| formula | symmetry | case | theory | remark | specific surface energy [J m-2] | experimental value |
|---|---|---|---|---|---|---|
| V3B2 (vanadium boride) | P4/mbm, No. 127 | (100) face, 5.7 Å film | PET-OMAD-S (machine-learned potential) | - | 3.94 | - |
| Mg2AsCl | R3m | (11-20) surface, 6.5 Å film | LAK | doubtful: it includes the strain energy of another functional's geometry | 0.31 | - |
| hcp Au | - | (0001) face, 9.6 Å film | DFT (LDA) | doubtful: it includes the strain energy of another functional's geometry | 1.17 | Au (Fm-3m): mean surface energy = 1.4 J/m² (solid-vapor) |
| CsCl-type IrGa | Pm-3m, No. 221 | (110) face, 8.7 Å film | LDA (VWN) | doubtful: it includes the strain energy of another functional's geometry | 1.66 | - |
| rock-salt AgCl | Fm-3m | (001) surface, 11.2 Å film | DFT-PBEsol | - | 0.25 | - |
| zinc-blende AlP | - | (110) face, 11.6 Å film | DFT-PBEsol | - | 1.00 | - |
| face-centered cubic Sn | - | (110) face, 6.8 Å film | DFT-PBE | - | 0.22 | Sn (I41/amd): mean surface energy = 0.685 J/m² (solid-vapour, at the melting point) |
| HfSnS4 (hafnium tin sulfide) | Imma, No. 74 | (110) face, 10.2 Å film | DFT-PBE | doubtful: it includes the strain energy of another functional's geometry | 0.32 | - |